DFT results

At the r2SCAN level, Li at the Σ3 (111)[1-10] symmetric tilt grain boundary of bcc Mo (ground-state interstitial site, Γ = 1/0.69 atoms/nm²) (remark: this method missed its lab check) shows an energy of the segregated solute minus that of the solute on a substitutional site in bulk Mo of -0.58 eV. At the PBEsol level, Zr segregant at the Ti-terminated Mo(110)/TiN(111) coincidence interface (Γ = 1/0.98 atoms/nm², 14:13 interface supercell, twisted by 0.8°, TiN lattice strained 0.2% and -2.7%) (remark: not checked against measurements; an idealized interface, with no sites tried inside the TiN) shows a lowest segregation energy, referenced to a substitutional site in bulk Mo (negative values favour segregation) of 0.11 eV.